DFT results

FeB-type HfSi(100) surface (Pnma), thickness t = 13.8 Å by DFT (PBEsol) -> DOS within ~0.2 eV of E_F 0.438 states/eV per atom
MgBe5B4O12 (P2/m) by DFT (PBEsol) -> formation energy from the elements -2.45 eV per atom
NaAuPb (Fmmm) by DFT (PBEsol) -> DOS within ~0.4 eV of E_F 0.344 states/eV per atom
rock salt LiBr (Fm-3m), substitutional S on the Br site (S_Br), substitution level 1/16 by DFT (PBEsol) -> a 5.389 angstrom, doped-site bond distance d_avg, averaged over the 6 nearest neighbours 2.557 angstrom, volume change per atom -1.174 %
Na4Au2CSe (Amm2), Te substituting for Se, 1 in 4 by PW91 (remark: doubtful: it includes the strain energy of another functional's geometry) -> substitution energy E_sub 0.64 eV
Ba2HfZrO6 (P4/mmm) by PET-MAD-S 1.6 (machine-learned potential) -> volume 14.7 Å^3/atom
CsLi2AuS2 (C2/m) by HSE06 hybrid DFT -> calculated energy gap 3.54 eV
ZnSiN2(11-20) surface (P3m1), thickness t = 4.6 Å by r2SCAN meta-GGA -> average nearest-neighbor distance ⟨d_NN⟩ 1.748 angstrom, slab thickness d between the centres of the outermost atoms 3.423 angstrom, shortest interatomic distance d_min 1.629 angstrom
ScAlN2 (C2/m), substitutional Pb on the Al site (Pb_Al) (site 2 of 2), substitution level 1/6 by SCAN (remark: doubtful: it includes the strain energy of another functional's geometry) -> substitution energy E_sub 6.81 eV
Ag6SiSb (Pmm2) by DFT (PBEsol) -> DOS within ~0.4 eV of E_F 0.253 states/eV per atom
Al4As3P (P-43m) by DFT (PBE) -> a 5.678 angstrom
rutile WO2(001) surface (P4_2/mnm), thickness t = 6.8 Å by WC -> electron work function 4.10 eV [expt.: WO2 (P21/c): work function 4.95 eV]
TiSnS4(110) surface (Imma), thickness t = 5.1 Å by DFT (PBE) -> electron affinity 5.17 eV
SnGeSiN4(010) surface (P2_1/m), thickness t = 7.8 Å by DFT (PBE) -> calculated minimum direct band gap 0.296 eV
rock-salt ZrN (Fm-3m), (110) surface, 9.6 Å film by DFT (PBEsol) -> electron work function 2.77 eV [expt.: ZrN (Fm-3m): work function 3.9 eV]
YB12(001) surface (Fm-3m), thickness t = 3.7 Å by DFT (PBEsol) -> DOS within ~0.2 eV of E_F 0.371 states/eV per atom
KNaBr2F8 (I422), neutral Br self-interstitial (Br_i), calculated in a cell of 24 atoms by revPBE+D3(BJ) -> total spin moment m_s of the cell 1 μ_B, maximum local spin moment 0.431 μ_B
HfTiGe2Si2 (F222) by DFT (PBE) -> DOS within ~0.2 eV of E_F 0.350 states/eV per atom
CsEuSi4 (Pmmm), substitutional Sn on the Si site (Sn_Si) (8-fold site), substitution level 1/16 by DFT (PBEsol) -> substitution energy E_sub -0.21 eV
MgZnO2(11-20) surface (P3m1), thickness t = 9.8 Å by SevenNet-l3i5 (machine-learned potential) -> surface energy 1.10 J m⁻²
AlAs (Imm2), substitutional Pb on the Al site (Pb_Al), -1.5% (110) epitaxial strain, dopant fraction 1/16 by DFT (PBEsol) (remark: doubtful: the moment doesn't fit the electron count, so bands are partly filled on this k-mesh) -> total spin moment m_s of the cell 0.541 μ_B, maximum local spin moment 0.057 μ_B
PtNiGeSi(010) surface (P2_1/m), thickness t = 3.6 Å by DFT (PBE) -> DOS within ~0.2 eV of E_F 0.362 states/eV per atom
Hf3S5Te, sheet by DFT (PBE) -> a 3.702 angstrom, unit-cell parameter b 19.21 angstrom, separation of the outermost nuclei along the surface normal 3.406 angstrom
rock-salt CaTe (Fm-3m), neutral Ca interstitial, 32-atom cell, Te-rich by MACE-MPA-0 (machine-learned potential) -> E_f 5.88 eV